r²SCAN predicts that MoNi2Si3(11-20) surface (space group R3m) (7.5 Å thick) has a surface formation energy of 1.9 J m⁻².

PET-MAD-S 1.6 (machine-learned potential) gives MgSn4Te5(11-20) surface (space group R-3m) (8.8 Å thick) a surface formation energy of 0.2 J m⁻².